Computed values

When the reaction H* + H* → H2(g) (recombinative desorption; both atoms leave one Ge atom) with both atoms from the first of two neighbouring top atoms that aren't dimerised (GeH-H and GeH-H) on H-covered Si(001)-2×1, with its top two layers of Ge (2.36 nm² slab cell) is calculated with ωB97M-V//r2SCAN+rVV10 (remark: not checked against measurements; includes a rearrangement after desorption), the desorption energy E_des (gaseous product) is -0.17 eV.